We ran rev-vdW-DF2 on adsorbed O atom on the bare (111) surface of palladium (coverage 0.95 per nm²) and found that its shortest interfacial O-Pd bond, adsorbate O to substrate Pd is 1.99 angstrom.